O at the [001] Σ13 (510) symmetric tilt grain boundary in bcc Mo, lowest-energy interstitial site, one solute atom per 0.76 nm² | DFT-r2SCAN (remark: this method missed its lab check) | segregation energy from an interstitial site in bulk Mo (negative if bound) -2.62 eV